| crystal | case | functional | result |
|---|---|---|---|
| TS3 structure on the aqueous-phase pathway for Hf–O scission of HfF3-OHf(OH)3 (a molecular model of HfO2) by the HF2⁻ anion | 3 further explicit waters, etchant at 1 mol/L, a path on which the metal first binds the new group; at this point: Hf-O breaks | B3LYP-D4/C-PCM | Hf–O_LG distance (LG: leaving group) 2.805 angstrom; unsigned wavenumber of the imaginary mode 102 1/cm |
| protonolysis channel of the gas-phase HfI4 + CH3C(O)OH reaction leading to Hf(CH3C(O)O)I3 + HI | - | ωB97X-D3(BJ) | Hf-O bond length in the first product (bond formed by the reaction) 2.14 angstrom; Mayer bond order of the first product's new hafnium–oxygen bond 1.20; charge on Hf in the first product from Hirshfeld population analysis 0.51 e; length of the new hydrogen–iodine bond in the second reaction product 1.61 angstrom; H–I Mayer bond order in the second product (new bond) 0.99 |